Computed values

Cs2LiLa(BO3)2 (Pbcm, #57) by r2SCAN meta-GGA → ratio of bulk to shear moduli (K/G) 2.20, speed of sound (longitudinal) 4.40 km s⁻¹, transverse sound velocity 2.34 km s⁻¹, mean acoustic wave velocity 2.62 km s⁻¹, Debye temperature TD 310 K, minimal lattice thermal conductivity (k_min) 0.80 W/(m K)
La3Mg5Ag2 (P4/mbm, #127) by r2SCAN meta-GGA (remark: metallic, and in good metals electrons carry most of the heat) → ratio of bulk to shear moduli (K/G) 2.16, speed of sound (longitudinal) 3.93 km s⁻¹, transverse sound velocity 2.10 km s⁻¹, mean acoustic wave velocity 2.35 km s⁻¹, Debye temperature TD 234 K, minimal lattice thermal conductivity (k_min) 0.51 W/(m K)
Pt2InGe (Pmmn) by r2SCAN meta-GGA (remark: metallic, and in good metals electrons carry most of the heat) → ratio of bulk to shear moduli (K/G) 4.20, speed of sound (longitudinal) 3.88 km s⁻¹, transverse sound velocity 1.65 km s⁻¹, mean acoustic wave velocity 1.87 km s⁻¹, Debye temperature TD 210 K, minimal lattice thermal conductivity (k_min) 0.57 W/(m K)
Ca5Pt2Ga (I4/mcm) by r2SCAN meta-GGA (remark: metallic, and in good metals electrons carry most of the heat) → ratio of bulk to shear moduli (K/G) 1.92, speed of sound (longitudinal) 3.79 km s⁻¹, transverse sound velocity 2.10 km s⁻¹, mean acoustic wave velocity 2.34 km s⁻¹, Debye temperature TD 233 K, minimal lattice thermal conductivity (k_min) 0.50 W/(m K)
Fe3Co8Ga5 (R-3m, #166) by r2SCAN meta-GGA (remark: metallic, and in good metals electrons carry most of the heat) → ratio of bulk to shear moduli (K/G) 2.00, speed of sound (longitudinal) 5.97 km s⁻¹, transverse sound velocity 3.27 km s⁻¹, mean acoustic wave velocity 3.64 km s⁻¹, Debye temperature TD 480 K, minimal lattice thermal conductivity (k_min) 1.4 W/(m K)
Cs3MnO3 (P-1, #2) by r²SCAN+U → ratio of bulk to shear moduli (K/G) 2.42, speed of sound (longitudinal) 3.04 km s⁻¹, transverse sound velocity 1.57 km s⁻¹, mean acoustic wave velocity 1.76 km s⁻¹, Debye temperature TD 182 K, minimal lattice thermal conductivity (k_min) 0.42 W/(m K)
Sr3BiSe4 (I4/mmm, #139) by r²SCAN+rVV10 (remark: metallic, and in good metals electrons carry most of the heat) → ratio of bulk to shear moduli (K/G) 2.09, speed of sound (longitudinal) 3.89 km s⁻¹, transverse sound velocity 2.10 km s⁻¹, mean acoustic wave velocity 2.35 km s⁻¹, Debye temperature TD 225 K, minimal lattice thermal conductivity (k_min) 0.47 W/(m K)
AgPtF6 (P-1, #2) by r2SCAN meta-GGA → ratio of bulk to shear moduli (K/G) 2.68, speed of sound (longitudinal) 2.87 km s⁻¹, transverse sound velocity 1.43 km s⁻¹, mean acoustic wave velocity 1.61 km s⁻¹, Debye temperature TD 200 K, minimal lattice thermal conductivity (k_min) 0.56 W/(m K)